Simulation summary

* rhombohedral Al4C3 (No. 166), [0001] axis strained uniaxially by +1.6%: PBEsol polycrystalline transverse sound velocity 6.164 km s⁻¹, Debye temperature derived from elastic moduli 895.9 K
* Ba4SeS3 (Pm-3m): PET-OMAD-S (machine-learned potential) polycrystalline transverse sound velocity 2.259 km s⁻¹, Debye temperature derived from elastic moduli 233.9 K
* NaInO2 (No. 166), biaxial ε∥ = +3.6%, (0001) plane: PBEsol polycrystalline transverse sound velocity 3.063 km s⁻¹, Debye temperature derived from elastic moduli 429.6 K
* Mg4PbGe (P4/mmm): PET-OMAD-S (machine-learned potential) polycrystalline transverse sound velocity 2.616 km s⁻¹, Debye temperature derived from elastic moduli 298.9 K